Compound, Functional, Remark, ΔVth [V], Thickness increment Δt [Å], Relative energy per cation (crystalline oxide = 0) [eV]
amorphous SiO2/HfO2 gate stack with 75% Al–25% Mg oxide dipole layer, r²SCAN, a learned potential made the glass, 0.029, 1.82, 0.307
amorphous SiO2/HfO2 gate stack with 50% Al–50% Yb oxide dipole layer, r²SCAN, a learned potential made the glass, -0.186, 2.17, 0.233
amorphous SiO2/HfO2 with an oxide layer of 50% Al and 50% Ba, r²SCAN, a learned potential made the glass, -0.695, 2.52, -0.731
amorphous SiO2/HfO2 gate stack with 50% Mg–50% Sm oxide dipole layer, r²SCAN, a learned potential made the glass, -0.436, 2.15, -0.046
amorphous SiO2/HfO2 gate stack with 50% Li–50% Tm oxide dipole layer, r²SCAN, a learned potential made the glass, -0.656, 1.71, -0.299